Task: estimate the MACE-MPA-0 (machine-learned potential) result for Ga3As2PO12 (space group C2).
Answer: enthalpy of formation -1.9 eV atom⁻¹

Q: What does SevenNet-0 (machine-learned potential) give for a S atom occupying a P lattice site (site 1 of 2) in Mn6Ni16P7 (space group Fm-3m, #225) (sublattice concentration 1/7)?
A: The substitutional energy is 1.7 eV.

Q: What does PBE give for a Si atom occupying a Sb lattice site (next to 3 Ga and 1 In) in ordered Ga0.5In0.5Sb (space group P3m1, #156) (25% Si doping)?
A: The a is 4.361 Å, the lattice constant c is 7.442 Å, the mean distance between the dopant and its 4 nearest neighbours is 2.576 Å and the ΔV/V (per-atom volumes) is -7.122 %.

Q: What does MACE-MPA-0 (machine-learned potential) give for a neutral vacant C site in Ti2C (dititanium carbide) (space group Fd-3m, #227) (24-atom cell, C-rich growth conditions)?
A: The ΔE_f is 2.6 eV.

Task: estimate the PBEsol result for rutile-type iridium oxide.
Answer: enthalpy of formation -0.9 eV atom⁻¹
As measured, IrO2 (P42/mnm) has a formation enthalpy of -57.7 kcal/mol (TiO2 type, 298 K).

Q: What does PET-OMat-S+D3(BJ) (machine-learned potential) give for Sb2SeSTe (space group Pm, #6)?
A: The mean atomic volume is 27 Å³ per atom.

Q: What does PBE+D3(BJ) give for WVS3Te (space group Pmn21, #31)?
A: The a is 3.245 Å, the cell length b is 5.590 Å, the lattice constant c is 12.37 Å, the crystal density is 6.788 g/cm3, the mean nearest-neighbor separation is 2.419 Å and the average layer spacing d_avg is 6.184 Å.

Task: estimate the PBE result for a slab cut parallel to the (001) plane of VB (vanadium monoboride) (approx. thickness 9 Å, Ta instead of the outermost V).
Answer: density of states N(E) averaged over approximately E_F ± 0.2 eV 0.375 states/eV per atom

Task: estimate the PBE+D3(BJ) result for a sheet of Sb2S3 (space group Pnma) (1 layer).
Answer: electron band mass 0.20 m_e

Task: estimate the PET-MAD-S 1.6 (machine-learned potential) result for Nb6InPb (space group Pm-3).
Answer: bulk modulus 140 GPa

Task: estimate the PBE result for an isolated sheet of HfZrSeO5.
Answer: enthalpy of formation -2.3 eV atom⁻¹

Q: What does PBE give for Co3Cu (space group Pm-3m, #221)?
A: The mean atomic volume is 11 Å³ per atom.